Calculated properties

Crystal  Symmetry  System  Theory  Remark  Formation energy [eV]
AlTaO4  P2/c  neutral Ta vacancy, 24-atom cell, from the pure elements  MACE-MPA-0 (machine-learned potential)  -  16.4
triclinic Ga3Al3As5Sb  P1, #1  neutral H(i), relative to the pure elements, supercell of 24 atoms  MACE-MPA-0 (machine-learned potential)  -  1.1
HfAl3  C2/m  neutral Al vacancy (site 2 of 3), 32-atom cell, Al-rich  DFT-r2SCAN  -  1.9
HfSn3O8  P2/m  neutral O vacancy (site 4 of 4), 24-atom cell, from the pure elements  MACE-MPA-0 (machine-learned potential)  -  4.4
GaAl2N3  P3m1  neutral Al-on-Ga antisite (site 1 of 2), 48-atom cell, from the pure elements  RPBE  doubtful: it includes the strain energy of another functional's geometry  -2.1
tetragonal AlGaP2  P-4m2, #115  neutral Al(Ga) (site 1 of 2), relative to the pure elements, supercell of 24 atoms  DFT-PBE  -  -0.4
orthorhombic NbWMo2Se8  Pmm2, #25  neutral V(Mo) (site 1 of 2), relative to the pure elements, supercell of 24 atoms  rev-vdW-DF2  -  5.1
orthorhombic Li4Cl3Br  Cmmm, #65  neutral V(Br), relative to the pure elements, supercell of 32 atoms  DFT-PBE  -  4.0